[DFT (PBEsol)] Bi2O3 [#164]: calculated direct gap Eg,dir = 1.529 eV; vs measured: Bi2O3 (β, tetragonal, P-421c): band gap = 2.58 eV
[SevenNet-l3i5 (machine-learned potential)] LuTaO4 [Pnc2]: arithmetic mean of the Voigt and Reuss shear moduli = 49.77 GPa, isotropic Young's modulus in the Voigt–Reuss–Hill (VRH) scheme = 132.4 GPa, polycrystalline Poisson's ratio ν (Hill average) = 0.331, isotropic aggregate VP = 4.632 km s⁻¹, transverse sound velocity vt of the polycrystalline aggregate = 2.331 km s⁻¹, Debye characteristic temperature from elastic data = 333.7 K